monoclinic Na3La2YSe6 (C2/m, No. 12) was studied in r2SCAN+rVV10, where its formation enthalpy equals -2.0 eV per atom.
trigonal LiCaPO4 (P31c, No. 159) was studied in r2SCAN, where its electric field gradient Vzz at Li equals -0.148 ×10²¹ V/m², its EFG asymmetry parameter η at the Li site equals 0.72, its absolute value of the nuclear quadrupole coupling constant of lithium equals 0.143 MHz, its frequency of the uppermost Li NQR line equals 0.078 MHz, its electric field gradient Vzz at Ca equals -2.48 ×10²¹ V/m² and its EFG asymmetry parameter η at the Ca site equals 0.66.
tetragonal Rb2LaReN4 (I-4, No. 82) was studied in HSE06, where its computed minimum direct energy gap equals 2.92 eV, its computed band gap including spin-orbit coupling equals 2.85 eV and its computed smallest same-k valence-to-conduction gap with SOC equals 2.87 eV.
Fe3Ni (I4/mmm) was studied in r2SCAN, where its net spin moment equals 2.3 μ_B/atom.
trigonal CoRhAsO6 (P-31c, No. 163) was studied in r2SCAN+U, where its net spin moment equals 0.6 μ_B/atom.
Within r2SCAN, MgPd4Sb2 (P4/mmm) is found to have an ε2^inter(0.5 eV) of 57, an ε2^inter(0.75 eV) of 18, an ε2^inter(1 eV) of 7.7, an ε2^inter(1.25 eV) of 4.0, an ε2^inter(1.5 eV) of 2.6 and an ε2^inter(2 eV) of 3.3.
Within r2SCAN, cubic CaAl7 (Fm-3m, No. 225) is found to have a shear modulus of 49.6 GPa, a tensile modulus of 121 GPa, a Poisson ratio of 0.22, a density of 2.66 g/cm3, a bulk modulus under hydrostatic loading of 71.6 GPa and an A^U of 0.14.
tetragonal AgZn2BO4 (I-42m, No. 121) was studied in r2SCAN+SOC, where its spin-orbit-induced spin splitting in the valence band equals 37 meV and its spin splitting of the conduction band equals 0.00 meV.